Simulation summary

| formula | symmetry | system | theory | remark | result |
|---|---|---|---|---|---|
| clean Si(111)-2×2 with adatoms | - | band of the rock of PH2 bonded to Si (one mode per cell) at the reacting site after the step PH3(g) → PH2* + H* (at an adatom and the nearest rest atom (bare Si and bare Si)), supercell cross-section 1.5 nm² | DFT-PBEsol | the product may have lower forms | harmonic wavenumber 656 cm-1 |
| HBr adsorbed on TiN(111), with a full layer of NH in the places of the next N | - | coverage 1.08 per nm², intact | vdW-DF2 | not checked against measurements; an idealized termination; at best metastable, as a reacted form is lower in r2SCAN+rVV10 | adsorption energy (negative if bound) -0.26 eV |
| NbRh intermetallic | P2/m | - | r²SCAN+SOC | not checked against measurements; the phonons aren't converged; the lattice has imaginary phonons at 295 K in one or more functionals | product ρλ of resistivity and mean free path (constant mean free path, xx, along a) 6.82 ×10⁻¹⁶ Ω m²; product ρλ of resistivity and mean free path (constant mean free path, yy, along b) 6.57 ×10⁻¹⁶ Ω m²; product ρλ of resistivity and mean free path (constant mean free path, zz) 12.3 ×10⁻¹⁶ Ω m²; product ρλ of resistivity and mean free path (constant mean free path, xz) -0.228 ×10⁻¹⁶ Ω m²; product ρλ of resistivity and mean free path (constant mean free path, averaged over directions) 7.89 ×10⁻¹⁶ Ω m² |
| InGaZnO₄ in a low-density amorphous state at 5.24 g/cm³ | - | O atom (bonded to 1 In and 3 Zn; 2.88 Å from the defect) at interstitial H (charge -1; as H on metal; nearest metals Zn at 1.6 Å, Zn at 1.7 Å, In at 3.3 Å, Zn at 3.4 Å and Zn at 3.4 Å) | HSE06 on r²SCAN geometries | such values missed their lab check; a learned potential made the glass; usually not the lowest form at this charge | quadrupole coupling C_Q of ¹⁷O 3.24 MHz |